First-principles data

We ran rev-vdW-DF2 on detachment of C₆H₆ from surface-bound Ru(C₆H₆), with both C₆H₆ and Ru staying adsorbed, on Ru(101̄1) (remark: this method puts whole depositions too far uphill) and found that its reaction energy with each species adsorbed separately is -0.40 eV.
When Al(CH₃)F₂(a) → AlF₂(a) + CH₃(a) on the molybdenum (111) surface is calculated with rev-vdW-DF2 (remark: this method puts whole depositions too far uphill), the reaction energy with each species adsorbed separately is 0.18 eV.
We ran ωB97M-V//r2SCAN+rVV10 with a CCSD(T) cluster correction on the reaction O-H* + O-Si(SiCl3)Cl2* → (O)2Si(SiCl3)Cl* + HCl (later ligand exchange; following O-H* + Si2Cl6 → O-Si(SiCl3)Cl2* + HCl; the grafted Si is bonded to one O of the surface; SiCl3 = trichlorosilyl) on amorphous SiO₂ with a surface OH concentration of 4.1 per nm² (surface cell area 1.45 nm²) (remark: not checked against measurements; may be largely strain; one patch of a glass that a learned potential made) and found that its ΔE_rxn (separated products) is 0.97 eV, its surface reaction energy excluding product desorption is 0.70 eV and its desorption energy of the volatile product is 0.27 eV.
We ran RPBE//rev-vdW-DF2 on dissociation of adsorbed PF₃ into adsorbed PF₂ and an adsorbed F atom on Ni-terminated δ-Ni₂Si(100) (axes b < a < c) (remark: not checked against measurements) and found that its reaction energy with each species adsorbed separately is 0.06 eV.
When cyclo[C(CHCH₃)CHCHCHCH]* + * → cyclo[C(CHCH₂)CHCHCHCH]* + H* over Ir(211) is calculated with rev-vdW-DF2 (remark: not checked against measurements), the reaction energy with each species adsorbed separately is -0.57 eV.